Ru1 V1 Zr1 (Imma) by r2SCAN → elastic constant (C11) 244 GPa, elastic constant (C12) 129 GPa, elastic constant (C13) 182 GPa, elastic constant (C22) 346 GPa, elastic constant (C23) 140 GPa, elastic constant (C33) 276 GPa
Bi1 In1 O6 Sn1 (P42nm) by r2SCAN → distance to the next valence band 0.24 eV
Nb2Ge (I4/mcm) by r2SCAN → width of hyperbolic range 0.00 eV, mean interband ε2 from 800 to 2500 nm 40
ordered Ba0.5Sr1.5Zn (C2/m) by r2SCAN → mean Bader charge (Ba) 0.82 e, mean Bader charge (Sr) 0.71 e, mean Bader charge (Zn) -1.47 e
Ba1 Ga1 La1 O4 (P21/m) by r2SCAN → electrons per atom (filled shells, Ga 4s) 0.5, band centre from the valence band top (filled shells, Ga 4s) -4.71 eV, electrons per atom (filled shells, Ga 4p) 0.8, band centre from the valence band top (filled shells, Ga 4p) -2.59 eV, electrons per atom (filled shells, O 2p) 5.0, band centre from the valence band top (filled shells, O 2p) -1.44 eV
TiMoB (Cmcm) by r2SCAN → plasma frequency 5.06 eV, rms Fermi velocity 5.03 ×10⁵ m/s, resistivity times mean free path 9.98 ×10⁻¹⁶ Ω m², lowest plasma frequency 3.07 eV, highest plasma frequency 6.18 eV, resistivity times mean free path along best axis 6.81 ×10⁻¹⁶ Ω m²
AgZn2BO4 (I-42m) by r2SCAN → mean Bader basin volume (Ag) 16.4 Å³, mean Bader basin volume (Zn) 9.8 Å³, mean Bader basin volume (B) 1.2 Å³, mean Bader basin volume (O) 11.4 Å³
Br1 Ca4 H1 N2 (R-3m) by r²SCAN + SOC → valence spin splitting 0.00 meV, valence spin splitting coefficient α 0.00 eV Å, conduction spin splitting 0.00 meV, conduction spin splitting coefficient α 0.00 eV Å